| formula | case | theory | remark | result |
|---|---|---|---|---|
| amorphous Al2O3 with 7.2 OH per nm² | reaction [C6H5N]H* + Mo(NtBu)2(NMe2)2 → [C6H5N]Mo(NtBu)2(NMe2)* + HNMe2 (Mo(NtBu)2(NMe2)2 = bis(tert-butylimido)bis(dimethylamido)molybdenum) at a full inhibitor layer of aniline (bound by aniline + OH* → C6H6N* + H2O; 4.5 per nm²), less one molecule per cell,, 1.11 nm² cell, gas at 10 Pa | transition-state theory on ωB97M-V//r²SCAN+rVV10 | not checked against measurements; crowded by its periodic images; one patch of a glass that a learned potential made; the slab has a lower form; with estimated vibrations | base-10 logarithm of the per-site net rate in s⁻¹ at 150 °C, assuming no competing reactions -23.7; base-10 logarithm of the per-site net rate in s⁻¹ at 250 °C, assuming no competing reactions -20.2; base-10 logarithm of the per-site net rate in s⁻¹ at 350 °C, assuming no competing reactions -17.9 |
| β-Si3N4(0001) with 6.0 OH and 6.0 NH per nm² | reaction N-H* + Hf(OiPr)4 → N-Hf(OiPr)3* + iPrOH (Hf(OiPr)4 = tetraisopropoxohafnium), 1.50 nm² cell, gas at 10 Pa | transition-state theory on optB88-vdW//r²SCAN+rVV10 | r2SCAN+rVV10 missed its lab check on sticking probabilities; a lower path may exist; the slab has a lower form; with estimated vibrations | base-10 logarithm of the per-site net rate in s⁻¹ at 150 °C, assuming no competing reactions -0.8; base-10 logarithm of the per-site net rate in s⁻¹ at 250 °C, assuming no competing reactions 1.2; base-10 logarithm of the per-site net rate in s⁻¹ at 350 °C, assuming no competing reactions 0.3; base-10 logarithm of the per-site net rate in s⁻¹ at 450 °C, assuming no competing reactions -0.4 |
| methylated amorphous SiO2 (a model of SiOCH), with 2.8 Si-CH3 and 1.4 OH per nm² | reaction Ru(tmm)(CO)3 → Ru(tmm)(CO)2* + CO (Ru(tmm)(CO)3 = tricarbonyl(trimethylenemethane)ruthenium) at a full inhibitor layer of 1,3-dimethylimidazol-2-ylidene (bound by IMe + H* → C5H9N2*; 0.7 per nm²), 1.45 nm² cell, gas at 10 Pa | transition-state theory on rev-vdW-DF2//r²SCAN+rVV10 | not checked against measurements; an unconfirmed saddle; one patch of a glass that a learned potential made; the slab may have a lower form; with estimated vibrations | base-10 logarithm of the per-site net rate in s⁻¹ at 150 °C, assuming no competing reactions -15.3; base-10 logarithm of the per-site net rate in s⁻¹ at 250 °C, assuming no competing reactions -12.5; base-10 logarithm of the per-site net rate in s⁻¹ at 350 °C, assuming no competing reactions -10.5 |
| hydroxylated monoclinic ZrO2(-111) with 4.5 bridging OH nm⁻² | reaction O-H* + MoCl5 → O-MoCl4* + HCl at a full inhibitor layer of trimethoxy(propyl)silane (bound by Si(nPr)(OMe)3 + H* → SiC5H13O2* + CH4O; 2.3 per nm²), 1.33 nm² cell, gas at 10 Pa | transition-state theory on rev-vdW-DF2//r²SCAN+rVV10 | not checked against measurements; a higher saddle may lie on the way; a product has no bond to the surface, and might desorb; a surface atom is drawn up, over an unknown barrier; from a constrained structure, not a true saddle; other bonds change too; with estimated vibrations | base-10 logarithm of the per-site net rate in s⁻¹ at 250 °C, assuming no competing reactions -25.6; base-10 logarithm of the per-site net rate in s⁻¹ at 400 °C, assuming no competing reactions -20.0; base-10 logarithm of the per-site net rate in s⁻¹ at 550 °C, assuming no competing reactions -16.4 |
| pristine W(110) | reaction Hf(MeCp)2Me(OMe) → Hf(MeCp)2(OMe)* + Me* (Hf(MeCp)2Me(OMe) = methoxo(methyl)bis(methylcyclopentadienyl)hafnium) at a full inhibitor layer of trimethoxy(propyl)silane (bound by Si(nPr)(OMe)3 → SiC5H13O2* + CH2O* + ½ H2; 2.0 per nm²), 1.48 nm² cell, gas at 10 Pa | transition-state theory on optB88-vdW//r²SCAN+rVV10 | not checked against measurements; a product has no bond to the surface, and might desorb; an unconfirmed saddle; the inhibitors move aside, over an unknown barrier; the product can fall back, so it assumes a further step that takes 1 s; with estimated vibrations | base-10 logarithm of the per-site net rate in s⁻¹ at 150 °C, assuming no competing reactions -13.5; base-10 logarithm of the per-site net rate in s⁻¹ at 250 °C, assuming no competing reactions -12.3; base-10 logarithm of the per-site net rate in s⁻¹ at 350 °C, assuming no competing reactions -13.0 |
| bare TiN(100) | reaction TiCl4 → TiCl3* + Cl* at a full inhibitor layer of acetylacetone (enol) (bound by Hacac → C5H7O2* + ½ H2; 3.4 per nm²), 1.78 nm² cell, gas at 10 Pa | transition-state theory on r²SCAN+rVV10 | not checked against measurements; the adsorbed precursor is ionized, so this holds only at about one per cell; the product can fall back, so it assumes a further step that takes 1 s; with estimated vibrations | base-10 logarithm of the per-site net rate in s⁻¹ at 150 °C, assuming no competing reactions -10.2; base-10 logarithm of the per-site net rate in s⁻¹ at 250 °C, assuming no competing reactions -10.7; base-10 logarithm of the per-site net rate in s⁻¹ at 350 °C, assuming no competing reactions -11.1 |
| pristine Co(0001) | reaction [C5H7O2]* + HfCl4 → Cl* + [C5H7O2]HfCl3* at a full inhibitor layer of acetylacetone (enol) (bound by Hacac → C5H7O2* + ½ H2; 2.7 per nm²), 1.47 nm² cell, gas at 10 Pa | transition-state theory on rev-vdW-DF2//r²SCAN+rVV10 | not checked against measurements; from a constrained structure, not a true saddle; the product can fall back, so it assumes a further step that takes 1 s; with estimated vibrations | base-10 logarithm of the per-site net rate in s⁻¹ at 150 °C, assuming no competing reactions -3.4; base-10 logarithm of the per-site net rate in s⁻¹ at 250 °C, assuming no competing reactions -5.1; base-10 logarithm of the per-site net rate in s⁻¹ at 350 °C, assuming no competing reactions -6.3 |
| clean C54-TiSi2(001) | reaction Ru(cymene)(chd) → Ru(chd)* + cymene* (Ru(cymene)(chd) = (1,3-cyclohexadiene)(p-cymene)ruthenium), 1.57 nm² cell, gas at 10 Pa | transition-state theory on r²SCAN+rVV10 | this method missed its lab check on sticking probabilities; a by-product's leaving isn't counted; a higher saddle may lie on the way; a lower path may exist; other bonds change too; the adsorbed molecule has a nearly broken bond; the product can fall back, so it assumes a further step that takes 1 s; the saddle covers only part of the step; the saddle may be that of another motion; the slab has a lower form; with estimated vibrations | base-10 logarithm of the per-site net rate in s⁻¹ at 150 °C, assuming no competing reactions 2.7; base-10 logarithm of the per-site net rate in s⁻¹ at 250 °C, assuming no competing reactions 3.9; base-10 logarithm of the per-site net rate in s⁻¹ at 350 °C, assuming no competing reactions 3.7; base-10 logarithm of the per-site net rate in s⁻¹ at 450 °C, assuming no competing reactions 3.3 |
| amorphous HfO2 with 6.7×10¹⁴ OH/cm² | reaction [I]* + Hf(NMe2)4 → NMe2* + [I]Hf(NMe2)3 (Hf(NMe2)4 = tetrakis(dimethylamido)hafnium) at a full inhibitor layer of iodoethane (bound by EtI → C2H5* + I*; 1.7 per nm²), less one molecule per cell,, 1.19 nm² cell, gas at 10 Pa | transition-state theory on rev-vdW-DF2//r²SCAN+rVV10 | not checked against measurements; from a constrained structure, not a true saddle; in the adsorbed product the ligand only bridges to the surface; one patch of a glass that a learned potential made; other bonds change too; the constraint may raise the top; the separated products may be too high; with estimated vibrations | base-10 logarithm of the per-site net rate in s⁻¹ at 150 °C, assuming no competing reactions -5.8; base-10 logarithm of the per-site net rate in s⁻¹ at 250 °C, assuming no competing reactions -5.9; base-10 logarithm of the per-site net rate in s⁻¹ at 350 °C, assuming no competing reactions -5.8 |
| bare Ru(0001) | reaction Ru(EtCp)2 → Ru(EtCp)* + EtCp* (Ru(EtCp)2 = bis(ethylcyclopentadienyl)ruthenium), 1.01 nm² cell, gas at 10 Pa | transition-state theory on r²SCAN+rVV10 | this method missed its lab check on sticking probabilities; a higher saddle may lie on the way; a structure isn't fully relaxed; crowded by its periodic images; the adsorbed molecule has a nearly broken bond; with estimated vibrations | base-10 logarithm of the per-site net rate in s⁻¹ at 150 °C, assuming no competing reactions -6.0; base-10 logarithm of the per-site net rate in s⁻¹ at 250 °C, assuming no competing reactions -2.3; base-10 logarithm of the per-site net rate in s⁻¹ at 350 °C, assuming no competing reactions 0.1; base-10 logarithm of the per-site net rate in s⁻¹ at 450 °C, assuming no competing reactions 1.9 |
| bare WC(0001), ending in W | reaction H2 → H* + H*, 0.88 nm² cell, gas at 10 Pa | transition-state theory on r²SCAN+rVV10 | this method missed its lab check on barriers; assumes that the H is carried off | base-10 logarithm of the per-site net rate in s⁻¹ at 150 °C, assuming no competing reactions 5.3; base-10 logarithm of the per-site net rate in s⁻¹ at 250 °C, assuming no competing reactions 5.2; base-10 logarithm of the per-site net rate in s⁻¹ at 350 °C, assuming no competing reactions 5.1; base-10 logarithm of the per-site net rate in s⁻¹ at 450 °C, assuming no competing reactions 5.0 |
| pristine Mo(110) | reaction Ti(NMe2)4 → C8H23N4Ti* + H* (by C-H scission; Ti(NMe2)4 = tetrakis(dimethylamido)titanium), 1.12 nm² cell, gas at 10 Pa | transition-state theory on r²SCAN+rVV10 | this method missed its lab check on sticking probabilities | base-10 logarithm of the per-site net rate in s⁻¹ at 150 °C, assuming no competing reactions 4.2; base-10 logarithm of the per-site net rate in s⁻¹ at 250 °C, assuming no competing reactions 4.2; base-10 logarithm of the per-site net rate in s⁻¹ at 350 °C, assuming no competing reactions 4.1; base-10 logarithm of the per-site net rate in s⁻¹ at 450 °C, assuming no competing reactions 4.1 |
| Cu2O(100) slab with 5.6 bridge-bonded OH per nm² (native Cu oxide model) | reaction Hf(NO3)4 → Hf(NO3)3* + NO3*, 1.43 nm² cell, gas at 10 Pa | transition-state theory on rev-vdW-DF2//r²SCAN+rVV10 | this method missed its lab check on sticking probabilities; the product can fall back, so it assumes a further step that takes 1 s; with estimated vibrations | base-10 logarithm of the per-site net rate in s⁻¹ at 150 °C, assuming no competing reactions -2.7; base-10 logarithm of the per-site net rate in s⁻¹ at 250 °C, assuming no competing reactions -4.1; base-10 logarithm of the per-site net rate in s⁻¹ at 350 °C, assuming no competing reactions -6.0; base-10 logarithm of the per-site net rate in s⁻¹ at 450 °C, assuming no competing reactions -7.3 |
| amorphous Ta2O5 with 4.7×10¹⁴ OH/cm² | reaction O-H* + MoO2Cl2 → O-MoO2Cl* + HCl at a full inhibitor layer of bis(dimethylamino)dimethylsilane (bound by SiMe2(NMe2)2 + H* → SiC4H12N* + C2H7N; 3.1 per nm²), less one molecule per cell,, 1.27 nm² cell, gas at 10 Pa | transition-state theory on optB88-vdW//r²SCAN+rVV10 | not checked against measurements; one patch of a glass that a learned potential made; the slab has a lower form; with estimated vibrations | base-10 logarithm of the per-site net rate in s⁻¹ at 250 °C, assuming no competing reactions 1.0; base-10 logarithm of the per-site net rate in s⁻¹ at 400 °C, assuming no competing reactions 0.6; base-10 logarithm of the per-site net rate in s⁻¹ at 550 °C, assuming no competing reactions 0.4 |
| amorphous WO3 with an OH density of 4.1 nm⁻², as a model of native W oxide | reaction O-H* + HfCl4 → O-HfCl3* + HCl at a full inhibitor layer of bis(dimethylamino)dimethylsilane (bound by SiMe2(NMe2)2 + 2 H* → SiC4H13N* + C2H7N; 2.0 per nm²), less one molecule per cell,, 1.46 nm² cell, gas at 10 Pa | transition-state theory on rev-vdW-DF2//r²SCAN+rVV10 | not checked against measurements; an unconfirmed saddle; one patch of a glass that a learned potential made; with estimated vibrations | base-10 logarithm of the per-site net rate in s⁻¹ at 150 °C, assuming no competing reactions 4.2; base-10 logarithm of the per-site net rate in s⁻¹ at 250 °C, assuming no competing reactions 4.1; base-10 logarithm of the per-site net rate in s⁻¹ at 350 °C, assuming no competing reactions 4.1 |
| amorphous TiO2 with 4.1 OH per nm² | reaction BuSH → SBu* + H* (by S-H scission; BuSH = butanethiol), 1.46 nm² cell, gas at 10 Pa | transition-state theory on HSE06-D3(BJ)//r²SCAN+rVV10 | r2SCAN+rVV10 missed its lab check on sticking probabilities; one patch of a glass that a learned potential made; the product can fall back, so it assumes a further step that takes 1 s; the product is barely a minimum; with estimated vibrations | base-10 logarithm of the per-site net rate in s⁻¹ at 150 °C, assuming no competing reactions -5.4; base-10 logarithm of the per-site net rate in s⁻¹ at 250 °C, assuming no competing reactions -6.7; base-10 logarithm of the per-site net rate in s⁻¹ at 350 °C, assuming no competing reactions -8.0; base-10 logarithm of the per-site net rate in s⁻¹ at 450 °C, assuming no competing reactions -8.9 |